DFT results

gaseous Fe(CO)3(py), name: tricarbonyl(pyridine)iron
functional: ωB97M-V//ωB97X-D3(BJ)
remark: not checked against measurements; spin-contaminated
E(neutral) − E(anion) with both at the neutral equilibrium geometry: 0.58 eV
electron affinity (adiabatic): 0.90 eV
negative-ion vertical detachment energy: 1.08 eV